Calculated properties

At the r²SCAN+rVV10 level, ordered Mg0.5Cd0.5SiAs2 (#82) (remark: doubtful: it includes the strain energy of another functional's geometry) shows a formation energy of -0.3 eV/atom. At the PBEsol level, PbRu2O6 (#162) (remark: without LO-TO splitting) shows a highest zone-center phonon frequency of 614 cm-1. At the PBEsol level, CuPt-ordered Ga0.5Al0.5As (#160) (at 1 GPa) shows a volume of 23 Å³/atom. According to vdW-DF2, NaGeCl3 (#161) has a formation energy of -1.6 eV/atom. At the LDA level, ScRbO2 (R-3m) shows a formation energy of -2.9 eV/atom. At the SCAN level, CaHfIrAl (#216) shows a mean electron effective mass of 0.83 m_e. At the PBEsol level, InGa2NSb2 (#8) shows a density of states within about 0.2 eV of the Fermi level of 0.163 states/eV per atom, a shear modulus (Hill average) of 28.56 GPa, a Young's modulus (Hill average) of 74.62 GPa, a Poisson's ratio (Hill average) of 0.306, a longitudinal speed of sound in a polycrystal of 4.077 km/s and a transverse speed of sound in a polycrystal of 2.154 km/s. At the r²SCAN level, Ru2AlNi (#25) shows a phonon-limited resistivity at 300 K of 19 μΩ cm.